Simulation summary

crystal & symmetry & theory & remark & result \\
\hline
SrNi4In2 & I4/mcm & r2SCAN & - & logarithmic volume derivative of the magnetic moment 5.00; bulk modulus of elasticity 84.5 GPa \\
MgCuGe & I4/mmm & r2SCAN & - & intraband plasma frequency 5.61 eV; rms Fermi velocity ⟨v_F²⟩^(1/2) 9.16 ×10⁵ m/s; interconnect figure of merit ρλ 15.2 ×10⁻¹⁶ Ω m²; minimum plasma frequency 4.53 eV; largest principal value of ω_p 6.08 eV; ρλ product along the best axis 13.4 ×10⁻¹⁶ Ω m² \\
RhNb3Se6 & P6322 & r2SCAN & - & distance between the nearest rhodium and selenium atoms 2.53 Å; distance between the nearest niobium and selenium atoms 2.59 Å \\
CePa4O10 & I4/mmm & r2SCAN & - & resistivity–mean free path product along the worst axis 128 ×10⁻¹⁶ Ω m² \\
Sc3RuC4 & Immm & r2SCAN & metallic, and in good metals electrons carry most of the heat & B/G 1.59; speed of longitudinal sound waves 8.31 km s⁻¹; shear-wave speed c_s 4.86 km s⁻¹; average acoustic velocity 5.39 km s⁻¹; T_Debye 711 K; glass limit of κ_lat 2.0 W/mK \\
La2CoPtO6 & P21/c & r²SCAN+U shifted to the HSE06 gap & - & n at 589 nm along the indicatrix axis 17° from the crystallographic c axis 2.44; refractive index n at 52° from [100] (λ = 589 nm) 2.45; n (E ∥ b, λ = 589 nm) 2.46 \\
Sc3SbTe2 & C2/c & r²SCAN+rVV10 & - & bulk modulus 69 GPa \\
Zr7Ni3 & P63mc & r2SCAN & - & intraband plasma frequency 1.48 eV; rms Fermi velocity ⟨v_F²⟩^(1/2) 1.21 ×10⁵ m/s; interconnect figure of merit ρλ 30.0 ×10⁻¹⁶ Ω m²; minimum plasma frequency 1.43 eV; largest principal value of ω_p 1.50 eV; ρλ product along the best axis 29.0 ×10⁻¹⁶ Ω m² \\
La2CoGe & P21/m & r2SCAN & - & absorptive part ε_2 of the interband dielectric function averaged from 800 to 2500 nm 26 \\
Cs2AgCdCl5 & Cmc21 & r²SCAN+rVV10 & - & hole eff. mass (a direction) 2.2 m₀; hole effective mass along the c axis 5.2 m₀ \\
Ag2CuF5 & Pbam & r²SCAN+U & - & average volume per atom 12.1 Å3/atom \\
YTiNbO6 & P21/c & r²SCAN+SOC & - & VB spin splitting 0.00 meV; coefficient α of the SOC-induced valence-band spin splitting 0.00 eV Å; SOC-induced conduction-band spin splitting 0.00 meV; CB spin-splitting coefficient α 0.00 eV Å \\
Rb3Np2PuTe6 & P-31m & r²SCAN+rVV10 & - & max. atomic-sphere spin moment m_s 5.00 Bohr magnetons \\
PbGa2O4 & Ama2 & r²SCAN+SOC & - & VB spin splitting 15 meV; coefficient α of the SOC-induced valence-band spin splitting 0.11 eV Å; SOC-induced conduction-band spin splitting 220 meV; CB spin-splitting coefficient α 1.1 eV Å \\
Mg2InSn3 & P4/mmm & r2SCAN & - & density of states at the Fermi energy including spin-orbit interaction 0.43 per eV per atom \\
C5H11NO5S & P-1 & r²SCAN+rVV10 & - & average volume of carbon atoms by Bader partitioning 7.1 Å^3; average volume of hydrogen atoms by Bader partitioning 5.6 Å^3; average volume of oxygen atoms by Bader partitioning 15.7 Å^3; average volume of nitrogen atoms by Bader partitioning 13.5 Å^3; average volume of sulfur atoms by Bader partitioning 4.0 Å^3 \\
Ni2PdPt & P4/mmm & r2SCAN & - & average volume per atom 13.0 Å3/atom \\
Ca2Pd3Au3 & Pmmm & r2SCAN & - & ε_2 at 3 eV excluding the intraband (Drude) term 11; ε_2 at 5 eV excluding the intraband (Drude) term 4.9 \\
YMgRhPt & F-43m & r2SCAN & - & average volume per atom 18.0 Å3/atom \\
Ba5SrZn4 & P4/mmm & r2SCAN & - & electric field gradient V_zz at Sr -0.72 ×10²¹ V/m²; strontium electric field gradient (EFG) asymmetry parameter 0.00; magnitude of the Sr quadrupole coupling constant 5.29 MHz; highest zero-field quadrupole resonance frequency of the Sr nuclei 0.882 MHz \\
La4ScSb5 & I4/mmm & r²SCAN+rVV10 & - & electric field gradient V_zz at Sc -2.90 ×10²¹ V/m²; scandium electric field gradient (EFG) asymmetry parameter 0.00; magnitude of the Sc quadrupole coupling constant 15.4 MHz; highest zero-field quadrupole resonance frequency of the Sc nuclei 3.31 MHz \\
Cs2TlZn2F7 & I4/mmm & r²SCAN shifted to the HSE06 gap & - & refractive index in the long-wavelength limit 1.66; electronic dielectric constant 2.76; n(589 nm) 1.68; zero-frequency electronic birefringence Δn(0) 0.001; optical anisotropy Δn (589 nm) 0.001; constringence 49 \\
ZrV2Mn3 & P4/mmm & r2SCAN & - & 400–700 nm absorption cross section per volume of a sphere in water in the small-particle limit 12 μm²/μm³; 700–1350 nm absorption cross section per volume of a sphere in water in the small-particle limit 6.0 μm²/μm³ \\
Ta3Zn3N & Fd-3m & r2SCAN & - & average volume per atom 13.8 Å3/atom \\